Relaxed structures from a DFT study of Ga on Hf's site near the interface of amorphous HfO2 on amorphous InGa3Zn2O8

They can include metastable forms and reference structures, such as a clean host or a free molecule. Learned potentials proposed many of the starting structures, and made any amorphous part.

A periodic cell (Ga31Hf39In10O160Zn20, charge -1), relaxed in r2SCAN:
260
Lattice="11 0 0 0 11 0 0 0 25.96" pbc="T T T"
O 6.265 8.366 0.016
Ga 0.863 4.819 0.188
O 0.624 1.315 0.385
Ga 1.802 9.341 0.555
O 4.503 5.722 0.749
O 4.27 10.977 0.665
O 0.502 8.058 0.827
O 10.264 5.815 0.949
O 3.438 8.441 0.916
Zn 4.763 1.876 0.985
In 9.727 2.432 1.094
O 7.682 9.951 1.316
Zn 7.275 0.846 1.7
O 1.823 5.503 1.67
O 7.171 5.849 1.702
Zn 7.071 7.958 1.787
In 9.778 9.802 1.813
O 1.043 10.359 1.94
Ga 1.401 1.291 2.127
O 6.213 2.618 2.138
Zn 5.696 4.566 2.077
Ga 4.496 9.768 2.094
O 3.155 2.025 2.179
Ga 0.5 6.766 2.263
O 9.02 7.775 2.332
O 0.584 3.037 2.377
O 9.336 0.849 2.463
Ga 8.882 5.607 2.53
In 3.461 6.763 2.467
O 8.891 3.718 2.562
Zn 2.625 3.838 2.698
O 5.23 8.079 2.861
O 5.763 0.061 2.975
O 1.701 7.849 3.154
O 4.229 4.902 3.379
O 3.342 10.163 3.484
Zn 7.537 2.865 3.632
O 10.577 5.802 3.56
Zn 4.047 1.011 3.715
Ga 1.497 9.661 3.726
Ga 0.15 4.072 3.879
O 10.3 9.644 3.97
O 1.17 0.772 4.055
O 8.152 6.063 4.277
In 10.082 0.802 4.496
In 9.056 7.955 4.489
Ga 6.746 10.675 4.462
O 1.883 4.283 4.557
Ga 5.451 7.903 4.715
O 7.104 8.911 4.688
O 8.014 1.012 4.912
O 3.472 6.913 4.871
O 10.235 2.98 5.038
O 6.577 3.584 5.089
Ga 3.449 5.062 5.157
O 3.668 2.01 5.255
Ga 7.203 5.208 5.556
O 1.61 9.334 5.58
O 5.902 6.474 5.739
O 5.856 0.296 5.946
In 1.885 1.29 6.011
Ga 2.762 8.053 6.111
Zn 5.049 2.921 6.185
O 4.57 8.732 6.318
O 9.739 7.915 6.448
O 10.823 0.348 6.532
Zn 0.019 9.331 6.691
Ga 7.463 1.153 6.755
Ga 10.414 3.438 6.81
O 4.061 4.563 6.827
Ga 4.735 10.424 7.089
O 1.026 2.683 7.321
O 7.954 5.204 7.255
O 10.533 5.185 7.303
O 3.023 0.056 7.373
Zn 5.655 7.28 7.43
O 9.068 2.338 7.559
O 6.311 2.35 7.571
Ga 9.114 6.642 7.63
O 2.024 7.487 7.694
O 8.33 10.773 7.724
Ga 9.936 0.652 8.189
O 7.423 7.674 8.231
Zn 0.909 5.956 8.277
O 0.39 9.856 8.648
O 5.806 10.424 8.558
In 7.669 3.649 8.709
Ga 4.2 4.728 8.756
Ga 7.447 9.464 8.828
O 4.538 6.741 8.895
Ga 2.19 10.406 8.893
Zn 1.758 2.709 9.019
O 3.755 2.927 9.113
Zn 5.523 1.548 9.178
O 10.208 6.986 9.215
Ga 2.844 7.468 9.427
O 5.976 4.703 9.491
O 3.459 9.242 9.546
O 2.368 5.542 9.565
O 1.935 0.835 9.969
O 9.948 1.012 10.004
Ga 10.695 8.773 10.035
O 7.18 2.107 10.126
O 8.906 9.448 10.131
In 6.38 6.661 10.175
O 8.793 4.329 10.38
O 6.403 8.856 10.457
O 1.35 7.928 10.611
O 4.79 0.708 10.692
Ga 9.58 5.948 10.708
Ga 4.856 9.902 10.679
O 1.234 3.215 10.798
Ga 8.343 0.997 11.024
Zn 0.493 0.491 11.164
In 3.355 2.09 11.152
O 8.19 6.979 11.212
Ga 1.912 4.944 11.369
Zn 7.478 3.52 11.73
O 3.579 4.121 11.655
O 0.037 5.377 11.659
Ga 7.906 8.905 11.674
O 5.226 6.652 11.908
O 0.015 9.66 11.85
In 10.506 3.164 12.134
O 7.511 10.8 12.199
O 8.737 2.184 12.352
O 4.498 9.34 12.379
Ga 4.849 5.029 12.539
Ga 1.143 8.14 12.503
O 2.126 6.379 12.797
O 3.074 1.07 12.93
O 0.279 1.258 12.938
O 6.206 3.922 13.027
Zn 5.707 8.056 13.213
O 1.289 3.756 13.444
O 10.61 7.48 13.403
O 7.594 8.408 13.394
Zn 10.231 10.565 13.445
Zn 3.486 10.255 13.615
O 9.639 4.431 13.702
Hf 0.259 5.596 13.869
Ga 7.117 0.317 14.075
O 2.154 8.634 14.055
Hf 1.852 2.014 14.15
O 4.291 5.18 14.34
Zn 8.996 7.662 14.495
O 5.945 1.77 14.739
Hf 3.196 6.876 14.675
O 8.761 10.847 14.699
O 4.946 7.816 14.972
Hf 5.55 3.763 15.073
O 0.23 10.465 15.116
O 5.926 10.359 15.218
O 8.89 2.361 15.39
O 1.698 5.666 15.356
O 3.086 10.772 15.44
O 3.438 2.621 15.466
O 7.11 4.971 15.609
O 10.151 6.011 15.632
Hf 9.018 4.249 15.71
O 0.819 1.842 15.873
Hf 4.668 0.825 16.144
Hf 9.957 0.876 16.083
O 7.997 7.863 16.122
Hf 1.539 9.424 16.124
Hf 6.153 8.712 16.453
O 2.706 7.649 16.594
O 0.009 8.089 16.802
O 0.023 4.022 16.973
O 5.406 3.848 17.109
Hf 0.71 6.175 17.069
Hf 1.924 2.962 17.208
O 9.897 10.364 17.544
O 6.006 1.115 17.637
O 5.453 7.11 17.59
O 8.473 4.284 17.694
Hf 6.805 5.507 17.806
Hf 9.125 8.438 17.761
O 4.827 9.699 17.779
O 3.523 1.746 17.862
O 9.593 1.794 17.933
O 2.075 10.098 17.887
O 2.208 4.815 18.043
O 7.38 9.527 17.988
Hf 3.655 8.042 18.429
O 1.121 1.876 18.689
O 8.202 6.779 18.689
Hf 5.281 2.744 18.835
Hf 10.092 3.606 18.83
O 10.76 5.726 18.875
O 1.66 7.489 19.009
Hf 6.408 10.866 19.239
Hf 10.026 0.366 19.284
Hf 2.658 0.452 19.318
O 6.084 4.668 19.467
O 10.117 8.382 19.57
O 3.841 6.418 19.695
O 6.93 2.022 19.817
Hf 1.778 5.596 19.937
O 4.628 0.874 19.998
O 3.267 9.385 20.082
O 8.324 10.752 20.144
O 8.869 4.466 20.236
O 0.755 10.748 20.175
O 4.151 3.383 20.431
O 0.706 3.908 20.364
Hf 9.443 6.439 20.417
O 9.835 2.044 20.489
Hf 0.941 8.734 20.514
O 6.117 9.67 20.941
O 2.363 1.529 21.171
Hf 4.743 5.266 21.176
Hf 7.643 3.211 21.265
O 0.393 6.753 21.275
O 8.055 7.633 21.334
Hf 0.561 2.263 21.501
O 2.656 5.555 21.763
Hf 8.081 9.572 21.825
Hf 4.355 8.99 21.869
O 10.245 9.445 21.937
Hf 4.205 1.959 22.003
O 6.642 4.851 21.993
O 5.283 7.124 22.031
O 2.268 8.405 22.145
O 6.223 2.098 22.501
O 9.127 5.657 22.472
O 4.231 10.912 22.529
O 8.694 2.76 22.948
O 4.237 3.928 22.902
Hf 7.226 6.623 22.946
O 0.474 3.43 23.127
Hf 1.619 6.728 23.073
O 0.412 0.901 23.234
O 7.16 8.671 23.493
O 8.646 10.723 23.497
Hf 10.642 10.126 23.74
Hf 9.663 4.326 23.853
O 3.168 1.677 24.025
O 0.317 8.178 23.967
O 4.253 8.881 24.023
Hf 7.098 2.177 24.394
O 3.089 6.324 24.415
O 0.302 5.76 24.512
O 5.78 5.924 24.478
Hf 3.919 10.824 24.559
O 6.063 0.283 24.698
Hf 1.265 2.139 24.658
O 8.452 6.591 24.735
Hf 4.133 4.448 24.778
O 8.023 3.917 25.041
O 1.913 10.274 24.956
Hf 7.478 9.918 25.147
O 5.418 2.98 25.402
Hf 10.179 7.328 25.392
Hf 4.62 7.419 25.364
O 10.669 3.471 25.526
O 2.324 3.789 25.475
O 9.587 9.392 25.511
Zn 7.207 5.464 25.808
O 8.204 1.279 25.889

A periodic cell (Ga31Hf39In10O160Zn20, charge -1), relaxed in r2SCAN:
260
Lattice="11 0 0 0 11 0 0 0 25.96" pbc="T T T"
O 6.251 8.386 0.028
Ga 0.839 4.831 0.216
O 0.613 1.329 0.388
Ga 1.796 9.346 0.557
O 4.496 5.735 0.744
O 4.252 10.979 0.668
O 0.497 8.06 0.832
O 3.428 8.445 0.921
Zn 4.754 1.878 0.993
O 10.252 5.821 0.967
In 9.715 2.432 1.103
O 7.678 9.955 1.334
Zn 7.269 0.849 1.715
O 1.818 5.512 1.685
O 7.163 5.856 1.72
Zn 7.068 7.964 1.798
In 9.779 9.804 1.822
O 1.04 10.365 1.935
Ga 1.399 1.296 2.13
O 6.212 2.606 2.144
Zn 5.711 4.556 2.1
Ga 4.494 9.765 2.094
O 3.152 2.026 2.181
Ga 0.497 6.775 2.278
O 9.024 7.777 2.326
O 0.587 3.047 2.378
O 9.344 0.846 2.46
Ga 8.882 5.596 2.534
In 3.461 6.758 2.479
O 8.873 3.711 2.562
Zn 2.632 3.838 2.709
O 5.231 8.075 2.857
O 5.761 0.051 2.974
O 1.7 7.854 3.161
O 4.242 4.886 3.377
O 3.344 10.162 3.48
Zn 7.545 2.835 3.645
O 10.579 5.799 3.569
Zn 4.053 1.006 3.715
Ga 1.502 9.665 3.727
Ga 0.175 4.077 3.895
O 10.317 9.633 3.967
O 1.184 0.761 4.05
O 8.158 6.055 4.278
Ga 6.757 10.651 4.45
In 10.097 0.79 4.492
In 9.078 7.94 4.489
O 1.905 4.29 4.564
Ga 5.475 7.872 4.706
O 7.121 8.888 4.673
O 3.49 6.895 4.849
O 8.024 0.998 4.887
O 10.262 2.95 5.02
O 6.586 3.555 5.1
Ga 3.484 5.046 5.172
O 3.671 2.001 5.254
Ga 7.226 5.177 5.555
O 1.65 9.333 5.584
O 5.9 6.422 5.716
O 5.875 0.276 5.934
In 1.914 1.226 6.021
Ga 2.79 8.033 6.098
Zn 5.055 2.889 6.203
O 4.604 8.697 6.306
O 9.76 7.9 6.444
O 10.849 0.308 6.509
Ga 7.481 1.136 6.736
Zn 0.061 9.292 6.7
Ga 10.456 3.398 6.792
O 4.082 4.534 6.847
Ga 4.79 10.38 7.089
O 8.006 5.156 7.241
O 10.614 5.157 7.186
O 1.044 2.61 7.341
O 3.095 0.041 7.383
Zn 5.666 7.226 7.411
O 9.085 2.317 7.518
O 6.327 2.316 7.576
Ga 9.18 6.584 7.601
O 2.104 7.401 7.671
O 8.356 10.761 7.691
Ga 9.964 0.648 8.14
Zn 0.989 5.858 8.233
O 7.424 7.606 8.205
O 0.545 9.777 8.602
O 5.859 10.373 8.555
In 7.695 3.605 8.695
Ga 4.235 4.671 8.796
Ga 7.524 9.404 8.789
O 4.594 6.683 8.903
Ga 2.292 10.371 8.909
Zn 1.807 2.634 9.032
O 3.813 2.861 9.134
Zn 5.576 1.464 9.184
O 10.315 6.844 9.151
Ga 2.899 7.405 9.418
O 6.028 4.649 9.553
O 2.428 5.455 9.556
O 3.543 9.183 9.551
O 10.089 1.01 9.929
O 9.053 9.213 9.902
O 2.028 0.781 10.011
Ga 10.833 8.684 9.959
O 7.255 2.012 10.102
In 6.422 6.66 10.165
O 8.885 4.228 10.336
O 6.532 8.881 10.492
Ga 9.648 5.862 10.628
O 1.425 7.791 10.587
O 4.882 0.671 10.749
Ga 4.929 9.857 10.691
O 1.282 3.182 10.793
Ga 8.512 0.98 10.974
Zn 0.558 0.375 11.163
In 3.423 2.06 11.179
O 8.261 6.872 11.16
Ga 1.943 4.898 11.395
Ga 8.138 8.78 11.607
Zn 7.42 3.458 11.669
O 3.633 4.109 11.668
O 0.04 5.311 11.69
O 0.102 9.563 11.764
O 5.242 6.695 11.886
In 10.509 3.139 12.053
O 8.39 10.564 12.091
O 8.718 2.209 12.326
O 4.518 9.344 12.397
Ga 4.869 5.078 12.525
Ga 1.129 8.11 12.495
O 2.131 6.371 12.829
O 0.199 1.218 12.885
O 3.062 1.105 12.972
O 6.277 4.03 13.048
Zn 5.779 8.106 13.211
O 7.662 8.275 13.326
O 1.334 3.739 13.404
O 10.607 7.416 13.402
Zn 9.924 10.638 13.358
Zn 3.514 10.287 13.618
O 9.756 4.214 13.86
Hf 0.258 5.554 13.883
Hf 1.713 1.965 14.128
O 2.112 8.668 14.069
O 4.301 5.288 14.344
Zn 8.953 7.576 14.543
Hf 3.168 6.966 14.696
O 5.647 2.015 14.884
O 8.585 10.835 14.907
Ga 7.131 0.899 15.004
O 4.91 7.971 14.97
O 0.087 10.478 15.049
Hf 5.641 4.024 15.103
O 1.652 5.722 15.382
O 2.958 10.847 15.409
O 8.391 2.277 15.548
O 5.816 10.605 15.475
O 3.107 2.644 15.581
O 7.207 5.131 15.634
O 10.054 6.035 15.631
O 0.572 1.923 15.832
Hf 9.033 4.203 15.785
Hf 9.873 0.834 16.14
Hf 1.438 9.481 16.092
Hf 4.391 1.016 16.229
O 7.916 7.93 16.167
Hf 6.101 8.832 16.491
O 2.652 7.733 16.6
O 10.934 8.128 16.793
O 10.899 4.065 16.983
O 5.367 3.983 17.105
Hf 0.628 6.228 17.077
Hf 1.766 2.998 17.197
O 5.397 7.186 17.587
O 9.981 10.404 17.583
O 5.874 1.222 17.655
O 8.402 4.327 17.74
Hf 6.781 5.625 17.842
Hf 9.071 8.508 17.777
O 2.05 10.187 17.846
O 9.478 1.838 17.948
O 3.409 1.875 17.955
O 2.105 4.843 18.038
O 4.826 9.722 17.975
O 7.388 9.684 17.966
Hf 3.595 8.092 18.445
O 0.972 1.856 18.685
O 8.162 6.865 18.715
Hf 5.226 2.854 18.85
Hf 10.002 3.65 18.889
O 10.69 5.759 18.886
O 1.588 7.53 19.006
Hf 9.99 0.443 19.315
Hf 6.325 10.939 19.255
Hf 2.577 0.488 19.358
O 6.015 4.777 19.476
O 10.072 8.427 19.586
O 3.773 6.473 19.708
O 6.858 2.102 19.831
Hf 1.723 5.638 19.939
O 4.557 0.933 20.031
O 3.149 9.434 20.111
O 0.703 10.788 20.215
O 8.278 10.817 20.167
O 8.794 4.529 20.264
O 0.647 3.946 20.368
Hf 9.408 6.495 20.447
O 9.759 2.114 20.525
O 4.109 3.446 20.456
Hf 0.899 8.77 20.543
O 6.069 9.728 20.962
O 2.3 1.608 21.186
Hf 4.695 5.321 21.201
Hf 7.599 3.244 21.308
O 0.355 6.787 21.285
O 8.003 7.676 21.339
Hf 0.498 2.322 21.54
O 2.605 5.579 21.768
Hf 8.04 9.617 21.835
Hf 4.3 9.031 21.88
Hf 4.16 2.002 22.013
O 6.6 4.887 22.009
O 5.245 7.172 22.042
O 10.206 9.468 21.954
O 2.228 8.426 22.177
O 6.184 2.13 22.522
O 9.097 5.699 22.481
O 4.168 10.95 22.533
O 4.203 3.97 22.922
O 8.658 2.807 22.985
Hf 7.2 6.657 22.96
O 0.43 3.484 23.15
Hf 1.584 6.743 23.096
O 0.372 0.935 23.249
O 7.163 8.69 23.522
O 8.618 10.759 23.509
Hf 10.612 10.149 23.756
Hf 9.609 4.386 23.905
O 3.134 1.71 24.04
O 0.271 8.192 23.975
O 4.243 8.914 24.026
Hf 7.071 2.192 24.417
O 3.065 6.355 24.422
O 0.277 5.783 24.539
O 5.762 5.954 24.479
Hf 3.886 10.855 24.568
O 6.032 0.303 24.701
Hf 1.232 2.174 24.669
O 8.448 6.551 24.747
Hf 4.106 4.474 24.805
O 1.889 10.277 24.954
O 7.991 3.919 25.097
Hf 7.458 9.953 25.169
O 5.389 2.997 25.414
Hf 10.154 7.349 25.416
Hf 4.604 7.447 25.367
O 10.641 3.488 25.541
O 2.296 3.815 25.488
O 9.566 9.409 25.52
Zn 7.158 5.476 25.826
O 8.181 1.266 25.892

A periodic cell (Ga31Hf39In10O160Zn20, charge +1), relaxed in r2SCAN:
260
Lattice="11 0 0 0 11 0 0 0 25.96" pbc="T T T"
O 6.273 8.396 0.023
Ga 0.851 4.84 0.206
O 0.609 1.331 0.384
Ga 1.802 9.35 0.549
O 4.512 5.737 0.742
O 4.273 10.986 0.662
O 0.472 8.092 0.858
O 3.435 8.448 0.909
Zn 4.754 1.889 0.974
O 10.261 5.832 0.968
In 9.722 2.432 1.092
O 7.674 9.957 1.329
Zn 7.258 0.843 1.711
O 1.827 5.515 1.681
O 7.172 5.854 1.701
Zn 7.076 7.954 1.77
In 9.803 9.793 1.803
O 1.066 10.375 1.935
Ga 1.405 1.3 2.122
O 6.211 2.607 2.148
Zn 5.705 4.564 2.072
Ga 4.5 9.764 2.081
O 3.158 2.033 2.174
Ga 0.512 6.775 2.279
O 8.99 7.784 2.318
O 9.335 0.833 2.444
O 0.591 3.047 2.379
Ga 8.89 5.593 2.516
In 3.474 6.761 2.46
O 8.873 3.707 2.555
Zn 2.634 3.844 2.705
O 5.242 8.075 2.848
O 5.779 0.054 2.972
O 1.719 7.853 3.159
O 4.25 4.89 3.382
O 3.366 10.16 3.483
Zn 7.549 2.825 3.639
O 10.579 5.805 3.567
Zn 4.061 1.01 3.691
Ga 1.52 9.663 3.719
Ga 0.176 4.079 3.891
O 1.179 0.753 4.047
O 10.321 9.617 3.953
O 8.152 6.045 4.26
In 10.088 0.776 4.469
In 9.065 7.936 4.477
Ga 6.75 10.635 4.46
O 1.906 4.291 4.569
Ga 5.461 7.861 4.702
O 7.107 8.874 4.698
O 8.013 0.987 4.882
O 3.49 6.911 4.857
O 10.259 2.941 5.007
O 6.622 3.51 5.144
Ga 3.481 5.063 5.168
O 3.67 1.974 5.25
Ga 7.219 5.171 5.529
O 1.663 9.35 5.588
O 5.871 6.389 5.694
O 5.872 0.259 5.956
In 1.906 1.196 6.004
Ga 2.79 8.04 6.111
Zn 5.035 2.892 6.171
O 4.608 8.69 6.34
O 9.764 7.882 6.43
O 10.816 0.284 6.495
Ga 7.453 1.153 6.719
Zn 0.054 9.278 6.673
Ga 10.45 3.377 6.775
O 4.061 4.516 6.852
Ga 4.779 10.378 7.109
O 10.592 5.128 7.21
O 7.986 5.169 7.221
O 1.027 2.571 7.333
O 3.087 0.046 7.398
Zn 5.66 7.192 7.395
O 9.044 2.308 7.489
O 6.27 2.314 7.596
Ga 9.172 6.582 7.587
O 2.096 7.393 7.681
O 8.296 10.76 7.688
Ga 9.922 0.627 8.098
Zn 0.992 5.838 8.209
O 7.414 7.6 8.17
In 7.686 3.627 8.638
O 0.52 9.743 8.598
O 5.803 10.416 8.633
Ga 4.213 4.657 8.787
Ga 7.503 9.384 8.759
O 4.583 6.661 8.898
Ga 2.265 10.333 8.891
Zn 1.806 2.575 9.011
Zn 5.46 1.579 9.205
O 3.807 2.83 9.17
O 10.302 6.833 9.153
Ga 2.89 7.388 9.428
O 6.012 4.621 9.559
O 2.427 5.435 9.555
O 3.524 9.168 9.56
O 10.015 0.98 9.888
Ga 10.81 8.632 9.939
O 9.031 9.19 9.881
O 1.994 0.736 10.004
O 7.171 2.039 10.069
In 6.373 6.627 10.17
O 8.874 4.207 10.299
O 6.506 8.81 10.44
Ga 9.638 5.84 10.622
O 1.417 7.796 10.613
Ga 4.964 9.888 10.586
O 4.848 0.721 10.777
O 1.284 3.137 10.765
Ga 8.428 0.968 10.891
Zn 0.493 0.287 11.085
O 8.228 6.832 11.155
In 3.289 2.012 11.288
Ga 1.935 4.856 11.376
Ga 8.118 8.746 11.539
Zn 7.369 3.501 11.578
O 3.614 4.058 11.699
O 0.042 5.272 11.654
O 10.975 9.506 11.79
O 5.184 6.691 11.908
In 10.454 3.135 12.013
O 8.153 10.564 11.99
O 8.624 2.209 12.243
O 4.652 9.444 12.362
Ga 1.085 8.06 12.507
Ga 4.816 5.061 12.573
O 10.994 1.151 12.743
O 2.14 6.281 12.837
O 2.823 0.914 12.978
O 6.304 4.074 12.984
Zn 5.796 8.103 13.167
Zn 9.74 10.662 13.171
O 7.694 8.269 13.299
O 1.235 3.578 13.364
O 10.594 7.317 13.393
Zn 3.509 10.194 13.612
O 9.69 4.235 13.812
Hf 0.297 5.458 13.882
O 2.112 8.612 14.026
Hf 1.429 1.745 14.171
O 4.384 5.228 14.418
Zn 8.96 7.42 14.541
Hf 3.196 6.903 14.71
O 5.587 1.991 14.84
O 8.713 10.856 14.799
Ga 7.142 0.87 14.925
O 4.943 7.945 14.914
Hf 5.861 4.004 15.066
O 0.503 10.948 15.155
O 1.698 5.63 15.395
O 5.935 10.581 15.449
O 8.252 2.26 15.53
O 3.235 10.522 15.49
O 2.836 2.312 15.576
O 7.392 5.113 15.617
O 10.133 5.959 15.635
O 0.098 2.404 15.654
Hf 9.22 4.065 15.833
Hf 9.864 0.884 16.133
O 7.959 7.922 16.125
Hf 1.508 9.497 16.14
Hf 4.411 0.967 16.221
Hf 6.139 8.812 16.476
O 2.677 7.685 16.59
O 10.973 8.136 16.706
O 5.441 3.973 17.041
Hf 0.707 6.248 17.098
Hf 1.744 3.034 17.175
O 10.969 4.172 17.15
O 5.437 7.164 17.547
O 10.079 10.404 17.516
O 5.887 1.209 17.633
O 8.457 4.308 17.742
Hf 9.119 8.51 17.749
Hf 6.855 5.612 17.803
O 9.464 1.854 17.93
O 7.454 9.69 17.919
O 2.135 10.146 17.866
O 3.449 1.937 17.953
O 2.201 4.841 18.049
O 4.899 9.7 17.977
Hf 3.646 8.083 18.44
O 0.978 1.776 18.53
O 8.222 6.872 18.684
Hf 5.256 2.867 18.811
Hf 10.019 3.663 18.942
O 10.747 5.804 18.936
O 1.63 7.53 18.985
Hf 6.364 10.943 19.233
Hf 10.036 0.43 19.27
Hf 2.631 0.51 19.346
O 6.065 4.78 19.441
O 10.119 8.467 19.555
O 3.817 6.489 19.709
O 6.884 2.101 19.808
Hf 1.757 5.63 19.939
O 4.59 0.932 20.016
O 3.191 9.434 20.104
O 8.322 10.815 20.131
O 0.748 10.804 20.193
O 0.707 3.907 20.336
O 8.824 4.553 20.295
O 4.169 3.455 20.447
O 9.819 2.095 20.495
Hf 9.448 6.528 20.451
Hf 0.95 8.786 20.532
O 6.106 9.753 20.954
O 2.324 1.632 21.139
Hf 4.728 5.333 21.191
Hf 7.587 3.261 21.291
O 0.392 6.812 21.289
O 8.028 7.703 21.323
Hf 0.518 2.306 21.556
O 2.639 5.594 21.765
Hf 8.074 9.643 21.815
Hf 4.336 9.046 21.869
O 10.244 9.483 21.946
Hf 4.181 2.014 21.998
O 6.621 4.907 22.003
O 5.277 7.189 22.037
O 2.26 8.445 22.177
O 6.198 2.144 22.512
O 9.129 5.739 22.488
O 4.183 10.964 22.523
O 4.221 3.978 22.911
Hf 7.223 6.683 22.949
O 8.673 2.825 22.952
O 0.449 3.493 23.146
Hf 1.606 6.766 23.091
O 0.405 0.941 23.244
O 7.186 8.711 23.509
O 8.642 10.78 23.5
Hf 10.64 10.156 23.752
Hf 9.63 4.391 23.886
O 3.147 1.723 24.029
O 0.299 8.205 23.985
O 4.269 8.927 24.021
Hf 7.081 2.197 24.401
O 3.083 6.362 24.424
O 0.295 5.794 24.538
O 5.777 5.962 24.471
Hf 3.898 10.866 24.556
O 6.045 0.315 24.683
Hf 1.249 2.185 24.673
Hf 4.118 4.479 24.793
O 8.454 6.569 24.75
O 1.901 10.288 24.95
O 8.017 3.912 25.088
Hf 7.475 9.967 25.143
O 5.409 3.006 25.408
Hf 10.164 7.353 25.409
Hf 4.617 7.454 25.35
O 10.652 3.498 25.536
O 2.313 3.82 25.489
O 9.572 9.419 25.513
Zn 7.172 5.468 25.805
O 8.171 1.259 25.903
